DFT results

interstitial H at the Σ7 (321)[-111] symmetric tilt grain boundary in CsCl-type NiAl, solute concentration per unit boundary area: 3.26 nm⁻² by LAK + Landauer transport (remark: the same calculation in r2SCAN missed its lab check on pure metals' clean boundaries; may not be converged) → excess specific resistance relative to the clean boundary -0.141 fΩ m², specific resistance 0.650 fΩ m², mean reflection coefficient for electrons 40.4 %, conductance per area from the Landauer formula 0.6220 ×10¹⁵ S/m²
MnP-type NiSi (110) twin boundary with Sn in place of Ni, solute concentration per unit boundary area: 1.47 nm⁻² by PBEsol + Landauer transport (remark: the same calculation in r2SCAN missed its lab check on pure metals' clean boundaries; may not be converged) → excess specific resistance relative to the clean boundary 0.020 fΩ m², specific resistance 1.17 fΩ m², mean reflection coefficient for electrons 41.9 %, conductance per area from the Landauer formula 0.3585 ×10¹⁵ S/m²